Formula & System & Functional & Remark & Lower limit of log10 of the uptake rate on Ru(0001) over that on SiO2 (150 °C) & Lower limit of log10 of the uptake rate on Ru(0001) over that on SiO2 (250 °C) & Lower limit of log10 of the uptake rate on Ru(0001) over that on SiO2 (350 °C) & Upper limit of log10 of the uptake rate on Ru(0001) over that on SiO2 (150 °C) & Upper limit of log10 of the uptake rate on Ru(0001) over that on SiO2 (250 °C) & Upper limit of log10 of the uptake rate on Ru(0001) over that on SiO2 (350 °C) \\
\hline
clean ruthenium (0001) versus OH-terminated amorphous SiO$_{2}$ (4.1 OH/nm²) & initial uptake of tricarbonyl(1,3-cyclohexadiene)ruthenium after the inhibitor 3-hexyne (100 Pa; a layer with a one-molecule gap in each cell wherever it stays), under 10 Pa of precursor & transition-state theory on rev-vdW-DF2//r2SCAN+rVV10 (no better than guessing on published processes) & this method missed its lab check on sticking probabilities; first steps on ideal surfaces, not a film's selectivity; one patch of a glass that a learned potential made; the limits are for a further step that takes 1 s or no time; the slab has a lower form; this approach missed its lab check on selectivity; uptake on Ru(0001) is rough; uptake on SiO2 may be too low & -5.3 & -4.6 & -4.2 & 4.1 & 4.8 & 3.5 \\